Calculated properties

LaCd3As3 (Ama2) by r2SCAN, harmonic => lowest optical phonon at Γ (negative if imaginary) by r2SCAN -9 cm⁻¹, highest phonon at Γ without the LO shift by r2SCAN 226 cm⁻¹, lowest phonon among the waves that double the cell (negative if imaginary) by r2SCAN -8 cm⁻¹, most imaginary phonon (negative, or 0 if there is none) by r2SCAN -9 cm⁻¹, top of the phonon spectrum by r2SCAN 239 cm⁻¹
CdSe (Fm-3m) by r2SCAN, harmonic => lowest optical phonon at Γ (negative if imaginary) by r2SCAN 91 cm⁻¹, highest phonon at Γ without the LO shift by r2SCAN 91 cm⁻¹, lowest phonon among the waves that double the cell (negative if imaginary) by r2SCAN -48 cm⁻¹, most imaginary phonon (negative, or 0 if there is none) by r2SCAN -48 cm⁻¹, top of the phonon spectrum by r2SCAN 166 cm⁻¹; vs measured: CdSe (wurtzite, P63mc): zone-centre TO phonon 174 cm⁻¹ (E1, Raman)
Ni13Pd2 (P-1) by r2SCAN, harmonic => lowest optical phonon at Γ (negative if imaginary) by r2SCAN 38 cm⁻¹, highest phonon at Γ without the LO shift by r2SCAN 304 cm⁻¹, lowest phonon among the waves that double the cell (negative if imaginary) by r2SCAN 47 cm⁻¹, most imaginary phonon (negative, or 0 if there is none) by r2SCAN 0 cm⁻¹, top of the phonon spectrum by r2SCAN 316 cm⁻¹, mean phonon frequency by r2SCAN 183 cm⁻¹
YMg4Pd (Cmcm) by r2SCAN+rVV10, harmonic => lowest optical phonon at Γ (negative if imaginary) by r2SCAN 80 cm⁻¹, highest phonon at Γ without the LO shift by r2SCAN 290 cm⁻¹, lowest phonon among the waves that double the cell (negative if imaginary) by r2SCAN -35 cm⁻¹, most imaginary phonon (negative, or 0 if there is none) by r2SCAN -35 cm⁻¹, top of the phonon spectrum by r2SCAN 293 cm⁻¹
TaMo4 (I4/mmm) by r2SCAN, harmonic => lowest optical phonon at Γ (negative if imaginary) by r2SCAN 110 cm⁻¹, highest phonon at Γ without the LO shift by r2SCAN 271 cm⁻¹, lowest phonon among the waves that double the cell (negative if imaginary) by r2SCAN 57 cm⁻¹, most imaginary phonon (negative, or 0 if there is none) by r2SCAN 0 cm⁻¹, top of the phonon spectrum by r2SCAN 278 cm⁻¹, mean phonon frequency by r2SCAN 192 cm⁻¹
Hf2NbC2 (C2/c) by r2SCAN, harmonic => lowest optical phonon at Γ (negative if imaginary) by r2SCAN 92 cm⁻¹, highest phonon at Γ without the LO shift by r2SCAN 640 cm⁻¹, lowest phonon among the waves that double the cell (negative if imaginary) by r2SCAN 53 cm⁻¹, most imaginary phonon (negative, or 0 if there is none) by r2SCAN 0 cm⁻¹, top of the phonon spectrum by r2SCAN 640 cm⁻¹, mean phonon frequency by r2SCAN 327 cm⁻¹
YTiNi (P4/nmm) by r2SCAN, harmonic => lowest optical phonon at Γ (negative if imaginary) by r2SCAN 97 cm⁻¹, highest phonon at Γ without the LO shift by r2SCAN 275 cm⁻¹, lowest phonon among the waves that double the cell (negative if imaginary) by r2SCAN 48 cm⁻¹, most imaginary phonon (negative, or 0 if there is none) by r2SCAN 0 cm⁻¹, top of the phonon spectrum by r2SCAN 284 cm⁻¹, mean phonon frequency by r2SCAN 165 cm⁻¹
Zr6Ni16Al7 (Fm-3m) by r2SCAN, harmonic => lowest optical phonon at Γ (negative if imaginary) by r2SCAN 98 cm⁻¹, highest phonon at Γ without the LO shift by r2SCAN 420 cm⁻¹, lowest phonon among the waves that double the cell (negative if imaginary) by r2SCAN 77 cm⁻¹, most imaginary phonon (negative, or 0 if there is none) by r2SCAN 0 cm⁻¹, top of the phonon spectrum by r2SCAN 420 cm⁻¹, mean phonon frequency by r2SCAN 213 cm⁻¹